Calculated properties

(2×1)-reconstructed Si(100) surface with one Si–NH2 and one Si–H per dimer, all Si–NH2 on the same side of the row, C atom (in CO2; bonded to 2 O, and to Si of the surface) of reacted CO2 (inserted into a surface Si-Si bond), adsorbate coverage of 0.85 per nm² / r2SCAN on r2SCAN+rVV10 geometries (remark: other products may be lower) / ground-state QTAIM charge of C 1.01 e
bare Al(111), C atom (in C4F4; bonded to F and 2 C; C-F 1.34 Å, C-C 1.35 to 1.48 Å) of reacted hexafluorobutadiene (split into 2 × F (on Al) and C4F4 (on Al)), coverage 0.91 per nm² / r2SCAN on r2SCAN+rVV10 geometries (remark: other products may be lower) / ground-state QTAIM charge of C 0.62 e / Bader charge on C in the core-hole state, including the charge of the hole -0.53 e / number of electrons gained by the adsorbate on core-hole formation from Bader analysis, which overestimates the charge transfer 0.63
adsorbate-free Co (0001) facet, C atom (in C11H10Co2O5; bonded to 2 C and 2 Co) of the adsorbed product of the step CCTBA → CO* + C11H10Co2O5* (CCTBA dissociates at its Co-C bond), adsorbate coverage of 1.19 per nm² / r2SCAN on r2SCAN+rVV10 geometries (remark: the product may have lower forms) / ground-state QTAIM charge of C -0.23 e / Bader charge on C in the core-hole state, including the charge of the hole -1.20 e / number of electrons gained by the adsorbate on core-hole formation from Bader analysis, which overestimates the charge transfer 0.93
β-Si3N4(10-10) with 4.5 NH2 and 4.5 NH per nm², C atom (bonded to 3 H and In; C-In 2.21 Å; one of 2 alike) of intact adsorbed InMe3, coverage 0.76 per nm² / r2SCAN on r2SCAN+rVV10 geometries / ground-state QTAIM charge of C -0.35 e / Bader charge on C in the core-hole state, including the charge of the hole -1.18 e / number of electrons gained by the adsorbate on core-hole formation from Bader analysis, which overestimates the charge transfer 0.10
bare TiN(100), C atom (bonded to 3 H and Zn; one of 2 alike) of intact adsorbed ZnMe2, coverage 0.86 per nm² / r2SCAN on r2SCAN+rVV10 geometries (remark: the hole is probably overscreened in this small cell) / Bader charge on C in the core-hole state, including the charge of the hole -1.19 e / number of electrons gained by the adsorbate on core-hole formation from Bader analysis, which overestimates the charge transfer 0.49
4H-SiC, substitutional Al impurity at the Si site next to F in an interstitial position, polytype 4H, defect charge 0, Si position with 4-fold C coordination at 1.88-1.89 Å / r²SCAN / Bader charge of one C atom 3.2 Å from the defect center -2.77 e / average Bader charge of 2 Si atoms 3.3 Å from the defect center 2.74 e / average Bader charge of 2 C atoms 3.4 Å from the defect center -2.71 e / Bader charge of one Si atom 5.1 Å from the defect center 2.72 e
hydroxylated monoclinic ZrO2(-111) surface (4.5 bridging OH/nm²), C atom (bonded to 2 H and 2 C; one of 2 alike) of intact adsorbed butanal, adsorbate coverage of 0.75 per nm² / r2SCAN on r2SCAN+rVV10 geometries (remark: a bond of the surface opens) / ground-state QTAIM charge of C 0.12 e / Bader charge on C in the core-hole state, including the charge of the hole -1.06 e / number of electrons gained by the adsorbate on core-hole formation from Bader analysis, which overestimates the charge transfer 0.18
bare monoclinic HfO2(-111), C atom (bonded to 2 C and F; one of 2 alike) of intact adsorbed hexafluorobutadiene, coverage 0.76 per nm² / r2SCAN on r2SCAN+rVV10 geometries (remark: at best metastable, as a reacted form is lower) / ground-state QTAIM charge of C 0.55 e / Bader charge on C in the core-hole state, including the charge of the hole -0.52 e / number of electrons gained by the adsorbate on core-hole formation from Bader analysis, which overestimates the charge transfer 0.24
clean NiSi(010) (Pnma setting, b the shortest axis), C atom (bonded to H and 2 C, and to Si of the surface) of intact adsorbed Ru(EtCp)2, adsorbate coverage of 0.44 per nm² / r2SCAN on r2SCAN+rVV10 geometries (remark: the thin slab distorts; the surface is metastable, as it has a lower form; partly dissociated, with a bond stretched by over 18%) / ground-state QTAIM charge of C -0.57 e / Bader charge on C in the core-hole state, including the charge of the hole -1.34 e / number of electrons gained by the adsorbate on core-hole formation from Bader analysis, which overestimates the charge transfer 0.62
a-Si2N2O with 1.7 NH2/nm², 3.4 OH/nm² and 3.4 NH/nm², C atom (in CH3O3S, which has no bond to the surface; bonded to 3 H and S) of reacted MeSO3H (split into CH3O3S (with no bond to the surface) and H (on N)), adsorbate coverage of 0.85 per nm² / r2SCAN on r2SCAN+rVV10 geometries (remark: one small patch, and a learned potential made the glass; the surface is metastable, as it has a lower form; other products may be lower) / ground-state QTAIM charge of C -0.15 e / Bader charge on C in the core-hole state, including the charge of the hole -1.19 e / number of electrons gained by the adsorbate on core-hole formation from Bader analysis, which overestimates the charge transfer 0.08
bare Ge(100) in the p(2×2) buckled-dimer reconstruction, C atom (bonded to 3 H and C; one of 4 alike) of intact adsorbed SiH3(NiPr2), adsorbate coverage of 0.78 per nm² / r2SCAN on r2SCAN+rVV10 geometries / ground-state QTAIM charge of C 0.02 e / Bader charge on C in the core-hole state, including the charge of the hole -1.09 e / number of electrons gained by the adsorbate on core-hole formation from Bader analysis, which overestimates the charge transfer 0.15 / initial-state C 1s CLS range over like atoms (max − min) 0.16 eV
hydroxylated α-Al2O3(0001) slab carrying 15.3 bridging OH groups per square nanometer of surface, C atom (in CH3AlClO3; bonded to 3 H and O) of the adsorbed product of the step O-AlMeCl* + O3 → O-AlCl(OOOMe)* (earlier: AlMe2Cl monomer binds at O-H and loses Me as CH4), adsorbate coverage of 0.73 per nm² / r2SCAN on r2SCAN+rVV10 geometries (remark: the product may have lower forms) / ground-state QTAIM charge of C 0.44 e / Bader charge on C in the core-hole state, including the charge of the hole -0.60 e / number of electrons gained by the adsorbate on core-hole formation from Bader analysis, which overestimates the charge transfer 0.09